Calculated properties

We ran AK13 on CdHgZn6Se8 [P3m1] and found that its hole conductivity effective mass (directional harmonic mean) is 0.569 m₀.
When K2AsBr5 [C2] is calculated with r²SCAN (remark: doubtful), the hole conductivity effective mass (directional harmonic mean) is 1.807 m₀.
We ran rMS-RPBEl on Al2SeSCl2 [P-1] and found that its hole conductivity effective mass (directional harmonic mean) is 1.915 m₀.
When Ag2CdSiSe2S2 [Pc] is calculated with MS-PBEl, the hole conductivity effective mass (directional harmonic mean) is 0.910 m₀.
We ran GGA-PBEsol on ScGaIn2S6 [Pm] (remark: doubtful) and found that its hole conductivity effective mass (directional harmonic mean) is 0.822 m₀.
When Cu2SiCl6 [R3] is calculated with rVV10 (remark: doubtful), the hole conductivity effective mass (directional harmonic mean) is 3.257 m₀.
When LiTaRuSn [F-43m] is calculated with rMS-RPBEl, the hole conductivity effective mass (directional harmonic mean) is 0.609 m₀.
When RbKP2F8 [C2] is calculated with r2SCAN+D3(BJ) (remark: doubtful), the hole conductivity effective mass (directional harmonic mean) is 6.155 m₀.
We ran LDA on ordered BeTe0.5S0.5 [P2/m] (remark: doubtful) and found that its hole conductivity effective mass (directional harmonic mean) is 0.383 m₀.
When NiCuC4N4 [Cmcm] is calculated with r2SCAN+rVV10 (remark: doubtful), the hole conductivity effective mass (directional harmonic mean) is 3.002 m₀.
We ran GGA-PBEsol on ordered Mg0.25Hg0.75S [C2/m] and found that its hole conductivity effective mass (directional harmonic mean) is 0.415 m₀.
When In2Ga2AlP5 [R3m] is calculated with MS2, the hole conductivity effective mass (directional harmonic mean) is 0.267 m₀.
When MgHg2Zn2S5 [R3m] is calculated with MGGAC, the hole conductivity effective mass (directional harmonic mean) is 0.522 m₀.
We ran GGA-PBEsol on PbZn3TeSeS2 [Pm] and found that its hole conductivity effective mass (directional harmonic mean) is 0.852 m₀, its arithmetic mean of the Voigt and Reuss shear moduli is 13.97 GPa, its isotropic Young's modulus in the Voigt–Reuss–Hill (VRH) scheme is 38.26 GPa, its highest zone-center phonon frequency of the computed cell is 310.4 cm-1, its energy relative to the composition-weighted average of PbZn3TeSe3 and PbZn3TeS3 in their Pm forms is 13.41 meV per atom and its νH is 0.369.
We ran GGA-PBEsol on Rb5TlC2O6F2 [Pm] (remark: doubtful) and found that its hole conductivity effective mass (directional harmonic mean) is 5.870 m₀.
When Cd6ZnSe7 [R3m] is calculated with GGA-PBEsol, the hole conductivity effective mass (directional harmonic mean) is 0.152 m₀, the arithmetic mean of the Voigt and Reuss shear moduli is 16.38 GPa, the isotropic Young's modulus in the Voigt–Reuss–Hill (VRH) scheme is 44.56 GPa, the elastic tensor component C11 is 78.43 GPa and the elastic tensor component C12 is 41.08 GPa.
We ran r²SCAN on K2Bi2O5 [P1] (remark: doubtful) and found that its hole conductivity effective mass (directional harmonic mean) is 3.789 m₀.
When Mg2Cd2SeTe3 [Amm2] is calculated with GGA-PBEsol, the hole conductivity effective mass (directional harmonic mean) is 0.288 m₀, the arithmetic mean of the Voigt and Reuss shear moduli is 13.16 GPa, the isotropic Young's modulus in the Voigt–Reuss–Hill (VRH) scheme is 35.62 GPa, the νH is 0.353 and the speed of sound (longitudinal, polycrystalline) is 3.488 km s⁻¹.
We ran BLYP on KLiSe [P-6m2] and found that its hole conductivity effective mass (directional harmonic mean) is 1.035 m₀.
We ran HLE17 on CdHgZn2Se4 [P3m1] and found that its hole conductivity effective mass (directional harmonic mean) is 0.334 m₀.
When NaSrAlH6 [F-43m] is calculated with r2SCAN+D4, the hole conductivity effective mass (directional harmonic mean) is 0.641 m₀.
When Ga2Al3P3Bi2 [Imm2] is calculated with r²SCAN, the hole conductivity effective mass (directional harmonic mean) is 0.275 m₀.
When Li2MgBr3Cl [Amm2] is calculated with r²SCAN, the hole conductivity effective mass (directional harmonic mean) is 1.018 m₀, the highest zone-center phonon frequency of the computed cell is 348.4 cm-1 and the energy relative to the composition-weighted average of Li2MgBr4 and Li2MgCl4 in their Cmmm forms is 5.623 meV per atom.
We ran TASK on Rb2Mg2PSb [P4mm] (remark: doubtful) and found that its hole conductivity effective mass (directional harmonic mean) is 0.686 m₀.
We ran LDA on Ga2Al3P3As2 [Imm2] and found that its hole conductivity effective mass (directional harmonic mean) is 0.238 m₀.
When BaSrZnMoO6 [F-43m] is calculated with r²SCAN (remark: doubtful), the hole conductivity effective mass (directional harmonic mean) is 0.752 m₀.
When Cs3NbO2S2 [Imm2] is calculated with GGA-PBEsol (remark: doubtful), the hole conductivity effective mass (directional harmonic mean) is 2.838 m₀.
When Ba2AuAs [R-3m] is calculated with LDA (remark: doubtful), the hole conductivity effective mass (directional harmonic mean) is 0.588 m₀.
When CuHg2GaS4 [I-4] is calculated with HSE, the hole conductivity effective mass (directional harmonic mean) is 0.293 m₀.
We ran GGA-PBEsol on ZnInAlO4 [Imma] (remark: doubtful) and found that its hole conductivity effective mass (directional harmonic mean) is 1.338 m₀.
When AgInRuH6 [P312] is calculated with GGA-PBEsol (remark: doubtful: the gap is so narrow that the bands may be inverted), the hole conductivity effective mass (directional harmonic mean) is 0.552 m₀.
We ran MVS on Cs3TeO4Cl [P-43m] (remark: doubtful) and found that its hole conductivity effective mass (directional harmonic mean) is 4.928 m₀.